compound  system  functional  remark  initial-state O 1s binding-energy shift (relative to its element's mean in the defect-free film) [eV]  initial-state O 1s binding-energy shift (relative to the same atom without the defect) [eV]
InGaZnO₄ (amorphous)  O atom (bonded to 1 In, 1 Ga and 1 Zn; to 1 In, 1 Ga and 2 Zn without the defect; 3.66 Å from the defect) at an O vacancy (charge +2; the missing O was bonded to 1 Ga and 2 Zn; nearest metals Zn at 1.9 Å, Ga at 2.1 Å, Zn at 2.6 Å, Zn at 2.8 Å and Zn at 3.3 Å)  r2SCAN  not checked against measurements; a learned potential made the glass; without the cell's charged background, about 0.2 eV higher per unit of positive charge; with the core hole its sign may differ  -0.01  -0.91
amorphous 1:3:6 indium-gallium-zinc oxide  O atom (bonded to 1 Ga and 3 Zn; 2.47 Å from the defect) at interstitial H (charge -1; as a hydroxyl; nearest metals Zn at 2.3 Å, Zn at 2.4 Å, Ga at 2.4 Å, Zn at 2.7 Å and Zn at 2.9 Å)  r2SCAN  not checked against measurements; a learned potential made the glass; metals trap two of the electrons, and in HSE06 such forms are almost never as stable as charge +1; without the cell's charged background, about 0.2 eV higher per unit of positive charge; with the core hole its sign may differ  -0.07  0.01